DFT results

compound, space group, system, method, result
antifluorite Li2Se, Fm-3m, -2% uniaxial strain along [111], DFT-PBE, strain energy 1.639 meV per atom; uniaxial tensile stress (negative in compression) -1.352 GPa
KTaO3, Pm-3m, +1% biaxial strain in the (001) plane, PW91, strain energy 3.493 meV per atom; ⟨σ_∥⟩ (tension positive) 4.423 GPa